Formula; Space group; System; Theory; Remark; Result
Co3Ni5; Cmmm; -; HSE06 hybrid DFT; -; cell volume per atom 11 A^3/atom
cubic Cu3CaGe4O12; Im-3; -; B3LYP; -; theoretical band gap 3.7 eV
orthorhombic SnGe2Si4; Imm2; neutral Sn-site vacancy (V_{Sn}) (next to 4 Si), 28-atom simulation cell; r2SCAN meta-GGA; doubtful: a label or description may not fit the structure that was computed; average outward displacement of the defect's nearest neighbors -0.823 Å
rhombohedral Bi2Au3Na2Rb; R-3m; -; HSE06 hybrid DFT; -; enthalpy of formation -0.4 eV/atom
tetragonal ZnCa2NAs; P4/mmm; -; PET-OMAD-S (machine-learned potential); -; "Hill-averaged shear modulus GH 52.81 GPa; polycrystalline Young's modulus (Hill) 128.1 GPa; second-order elastic constant C11 146.4 GPa; second-order elastic constant C12 13.89 GPa; second-order elastic constant C13 48.60 GPa; second-order elastic constant C33 164.9 GPa"
hexagonal Al3IrCa3Si2 (10-10); P-62m; 11.8 Å thick film; rev-vdW-DF2; doubtful: it includes the strain energy of another functional's geometry; surface energy σ 1.2 J m⁻²
orthorhombic AgAuK2O4 (0 1 0); Amm2; 8.6 Å thick film; HSEsol; -; EA 3.0 eV
orthorhombic Cu2NiCo2Ru3; C222; Pt atom occupying a Co lattice site (Pt_{Co}) (site 2 of 2), 1/8 substitution; r2SCAN meta-GGA; -; "cell parameter a 5.206 Å; lattice constant b 7.304 Å; c-axis lattice parameter 5.194 Å; mean dopant-site bond length (CN = 12) 2.644 Å; relative change in volume per atom 1.247 %"
tetragonal Al2AgZr2; P4/mbm; -; SevenNet-l3i5 (machine-learned potential); doubtful: it relaxed to a cell whose proportions differ from the given one's by over 8%; cell volume per atom 20 A^3/atom
monoclinic InAl7Hg2Sb8Te2; Pm; -; N12; -; enthalpy of formation 0.0 eV/atom
orthorhombic V2TaSi6; C222; Hf atom occupying a Ta lattice site (Hf_{Ta}), 1/4 substitution; DFT (PBEsol); -; substitution energy 0.2 eV
hexagonal RuYP; P-62m; Co atom occupying a Ru lattice site (Co_{Ru}), 1/9 substitution; r2SCAN meta-GGA; -; density of states within about 0.4 eV of the Fermi energy 0.348 states/eV per atom